{"compound": "InGaZnO4 (R3m) with Ti on 25% of the Zn sites (3.1×10²¹ cm⁻³)", "system": "crystal with Ga and Zn in separate layers, periodic array of neutral dopants, at the undoped r2SCAN lattice, site symmetry m, no spin-orbit coupling", "method": "r²SCAN", "remark": "not checked against measurements; another form is close in energy, and other methods may prefer it", "energy shift of the bottom of the conduction band on doping, with the cores of the host atoms lined up [eV]": 0.010, "unfolded spectral weight of the conduction band minimum [%]": 97, "fraction of the conduction band edge state on titanium [%]": 1.2, "difference in conduction band edge energy between spin channels (minority minus majority) [eV]": 0.022}
{"compound": "rhombohedral InGaZnO4 (R3m) with Sb substituting for 25% of the Zn (3.1×10²¹ dopants per cm³)", "system": "crystal with Ga and Zn on separate layers, periodic array of neutral dopants, at the pristine r2SCAN lattice, dopant site point group 1, spin-orbit coupling not included", "method": "r²SCAN", "remark": "not checked against measurements; the host is distorted throughout the cell; another form is close in energy, and other methods may prefer it", "energy shift of the bottom of the conduction band on doping, with the cores of the host atoms lined up [eV]": 0.769, "unfolded spectral weight of the conduction band minimum [%]": 56, "fraction of the conduction band edge state on antimony [%]": 14}
{"compound": "Si (Fd-3m) with Mg on 1.56% of the Si sites (7.7×10²⁰ cm⁻³)", "system": "periodic array of neutral dopants, at the undoped r2SCAN lattice, no spin-orbit coupling", "method": "r²SCAN", "remark": "not checked against measurements; its carriers are neither clearly free nor bound", "energy shift of the bottom of the conduction band on doping, with the cores of the host atoms lined up [eV]": 0.068, "unfolded spectral weight of the conduction band minimum [%]": 96, "fraction of the conduction band edge state on magnesium [%]": 0.6, "difference in conduction band edge energy between spin channels (minority minus majority) [eV]": 0.021}